Simulation summary

At the vdW-DF-C09 level, SiO₂ (space group I4₁/amd, no. 141) shows a calculated bandgap energy of 5.76 eV. In experiments on SiO2 (α-quartz, P3121), the band gap is 8.9 eV.

According to PW91, 6H-SiC (space group P6₃mc, no. 186) (relaxed from P63mc polymorph 2) (remark: doubtful: it includes the strain energy of another functional's geometry) has a formation energy per atom of -0.28 eV per atom. In experiments on it, the formation enthalpy is -63.5 kJ/mol, or -0.329 eV/atom (6H).

At the DFT (r2SCAN) level, beta-Fe₂PO₅ (+1.6% strain applied along the [001] axis) shows an average strain perpendicular to the loading direction of -0.428 %.

At the DFT (PBE) level, a 2D slab of ReSSe (lattice parameters set to WSSe values) (remark: without LO-TO splitting) shows a highest phonon wavenumber at q = 0 (without LO–TO splitting) of 367 cm-1.